DFT results

Ce-substituted InGaZnO₄ (R3m, 11.1% of the In sublattice, 1.4×10²¹ cm⁻³), crystalline, Ga and Zn in distinct layers, ordered neutral dopants, lattice constants fixed at pristine r2SCAN values, SOC neglected by LAK on r2SCAN geometries (remark: not checked against measurements; dopant states pin the Fermi level, so the carrier count is an estimate) -> band velocity relative to the undoped band's (corrected for the array's band folding, conduction band, at the level that 0.5 electrons per dopant would reach) 0.98, spectral weight kept by the unfolded band (conduction band, at the level that 0.5 electrons per dopant would reach) 90 %, share of the band on Ce (conduction band, at the level that 0.5 electrons per dopant would reach) 3.1 %, share of the band on the replaced atom before doping (conduction band, at the level that 0.5 electrons per dopant would reach) 3.0 %
α-Ga2O3 (R-3c) with Sb on 1.56% of the Ga sites (6.5×10²⁰ cm⁻³), periodic array of neutral dopants, at the undoped r2SCAN lattice, no spin-orbit coupling by TASK on r2SCAN geometries (remark: not checked against measurements) -> CB velocity ratio (doped/undoped, corrected for zone folding, at the EF expected for 1 e⁻ per dopant) 0.96, conduction-band unfolding weight at the nominal Fermi energy for one electron per impurity 93 %, fraction of conduction-band weight on antimony at the level one electron per dopant would fill to 1.0 %, replaced-atom character of the undoped conduction band at the energy corresponding to a filling of one electron per dopant 0.9 %
Zn₂SnO₄ (P₄₁₂₂):Zr_Sn 25%, 3.1×10²¹ cm⁻³, neutral dopants on a regular lattice, r2SCAN cell of the dopant-free crystal, SOC off by LAK on r2SCAN geometries (remark: not checked against measurements) -> CB velocity ratio (doped/undoped, corrected for zone folding, at the EF expected for 1 e⁻ per dopant) 1.02, conduction-band unfolding weight at the nominal Fermi energy for one electron per impurity 87 %, fraction of conduction-band weight on zirconium at the level one electron per dopant would fill to 2.7 %, replaced-atom character of the undoped conduction band at the energy corresponding to a filling of one electron per dopant 5.7 %
F-43m AlAs host with zinc incorporated at 1.56% of the aluminum lattice positions (3.4×10²⁰ cm⁻³), neutral dopants on a regular lattice, r2SCAN cell of the dopant-free crystal, SOC off by r²SCAN (remark: not checked against measurements) -> folding-corrected band slope dE/dk at the Fermi surface relative to the undoped band's 0.93, unfolded spectral weight at the Fermi level 82 %, site-projected band weight on Zn (Fermi surface) 3.3 %, pre-doping band weight on the replaced atom at EF 0.3 %
cubic SrTiO₃ (Pm-3m) with a 12.5% Si fraction on the Ti sublattice (2.1×10²¹ cm⁻³), neutral dopants on a regular lattice, r2SCAN cell of the dopant-free crystal, SOC off by r²SCAN (remark: not checked against measurements) -> CB velocity ratio (doped/undoped, corrected for zone folding, at the EF expected for 1 e⁻ per dopant) 0.93, conduction-band unfolding weight at the nominal Fermi energy for one electron per impurity 90 %, fraction of conduction-band weight on silicon at the level one electron per dopant would fill to 0.1 %, replaced-atom character of the undoped conduction band at the energy corresponding to a filling of one electron per dopant 12 %
Ge-substituted diamond (Fd-3m, Ge/(Ge+C) = 0.781%, Ge content 1.4×10²¹ cm⁻³), neutral dopants on a regular lattice, r2SCAN cell of the dopant-free crystal, SOC off by HSE06 on r2SCAN geometries (remark: not checked against measurements) -> CB velocity ratio (doped/undoped, corrected for zone folding, at the EF expected for 1 e⁻ per dopant) 1, conduction-band unfolding weight at the nominal Fermi energy for one electron per impurity 90 %, fraction of conduction-band weight on germanium at the level one electron per dopant would fill to 1.6 %, replaced-atom character of the undoped conduction band at the energy corresponding to a filling of one electron per dopant 0.8 %
R3m phase of InGaZnO₄ with boron impurities occupying 6.25% of the indium lattice sites (7.7×10²⁰ per cm³), Ga and Zn in separate layers, periodic neutral dopants, undoped r2SCAN lattice, site symmetry 3m, no SOC by TASK on r2SCAN geometries (remark: not checked against measurements; another form is close in energy, and other methods may prefer it) -> CB velocity ratio (doped/undoped, corrected for zone folding, at the EF expected for 1 e⁻ per dopant) 0.97, conduction-band unfolding weight at the nominal Fermi energy for one electron per impurity 95 %, fraction of conduction-band weight on boron at the level one electron per dopant would fill to 0.4 %, replaced-atom character of the undoped conduction band at the energy corresponding to a filling of one electron per dopant 1.7 %
GaAlAs₂:C (P-4m2, 6.25% of As sites, [C] = 1.4×10²¹ cm⁻³), non-SOC calculation, ordered alloy host at its undoped r2SCAN lattice constants, periodic neutral impurity array by TASK on r2SCAN geometries (remark: not checked against measurements) -> folding-corrected band slope dE/dk at the Fermi surface relative to the undoped band's 0.97, unfolded spectral weight at the Fermi level 91 %, site-projected band weight on C (Fermi surface) 2.1 %, pre-doping band weight on the replaced atom at EF 4.9 %
F-43m AlP host with sulfur incorporated at 1.56% of the phosphorus lattice positions (3.8×10²⁰ cm⁻³), neutral dopants on a regular lattice, r2SCAN cell of the dopant-free crystal, SOC off by TASK on r2SCAN geometries (remark: not checked against measurements) -> folding-corrected band slope dE/dk at the Fermi surface relative to the undoped band's 1.01, unfolded spectral weight at the Fermi level 95 %, site-projected band weight on S (Fermi surface) 1.8 %, pre-doping band weight on the replaced atom at EF 0.8 %
Zn₂SnO₄ (P₄₁₂₂):W_Sn 12.5%, 1.5×10²¹ cm⁻³, neutral dopants on a regular lattice, r2SCAN cell of the dopant-free crystal, SOC off by TASK on r2SCAN geometries (remark: not checked against measurements) -> CB velocity ratio (doped/undoped, corrected for zone folding, at the EF expected for 1 e⁻ per dopant) 0.98, conduction-band unfolding weight at the nominal Fermi energy for one electron per impurity 91 %, fraction of conduction-band weight on tungsten at the level one electron per dopant would fill to 3.6 %, replaced-atom character of the undoped conduction band at the energy corresponding to a filling of one electron per dopant 3.1 %
F-43m ZnTe host with iodine incorporated at 1.56% of the tellurium lattice positions (2.8×10²⁰ cm⁻³), neutral dopant repeated periodically, cell clamped at the dopant-free r2SCAN+rVV10 lattice, SO coupling ignored by r²SCAN (remark: not checked against measurements) -> folding-corrected band slope dE/dk at the Fermi surface relative to the undoped band's 0.98, unfolded spectral weight at the Fermi level 98 %, site-projected band weight on I (Fermi surface) 1.5 %, pre-doping band weight on the replaced atom at EF 0.7 %